layered hexagonal (held flat) Al0.67Sc0.33N with Ga on 16.7% of the cation sites, clamped to the wurtzite phase's (0001) plane at -2% biaxial strain, one quasi-random Al24Sc16Ga8N48 cell; r2SCAN+rVV10 (remark: not checked against measurements); energy relative to the wurtzite film: 410.9 meV per formula unit
bare α-Al2O3(0001), ordered monolayer of the alcohol C4H10O (R-OH → RO* + H*, R = butyl, H* on a surface anion), 3.41 molecules per nm², 2 per cell; optB88-vdW on rev-vdW-DF2 geometries (remark: not checked against measurements; protons moved, so the layer isn't quite the equation's product; a surface atom has sunk, which raises the work function, and another form may be as low); reaction energy per molecule (from the uncoated surface and the gas, negative if favourable): -2.30 eV
bare (0001) face of cobalt, reaction [C6H17N2Si]* + Ru(EtCp)2 → EtCp* + [C6H17N2Si]Ru(EtCp)* (Ru(EtCp)2 = bis(ethylcyclopentadienyl)ruthenium) at a full inhibitor layer of bis(dimethylamino)dimethylsilane (bound by SiMe2(NMe2)2 → SiC6H17N2* + ½ H2; 0.7 per nm²), cell footprint 1.47 nm², gas pressure set to 10 Pa; transition-state theory on optB88-vdW//r2SCAN+rVV10 (remark: not checked against measurements; from a constrained structure, not a true saddle; the product can fall back, so it assumes a further step that takes 1 s; with estimated vibrations); log10 of the net rate per site in s⁻¹, ignoring competing reactions (150 °C): -15.0; log10 of the net rate per site in s⁻¹, ignoring competing reactions (250 °C): -12.9; log10 of the net rate per site in s⁻¹, ignoring competing reactions (350 °C): -12.8
low-density non-crystalline InGaZnO4 (mass density 5.24 g/cm³), Zn atom (bonded to 4 O; 3.42 Å from the defect) at an O vacancy (charge +2; the missing O was bonded to 2 Ga and 1 Zn; nearest metals Ga at 2.3 Å, Ga at 2.8 Å, Zn at 3.4 Å and In at 4.0 Å); LAK on r2SCAN geometries (remark: such values missed their lab check; a learned potential made the glass); quadrupole coupling C_Q of ⁶⁷Zn: 24.7 MHz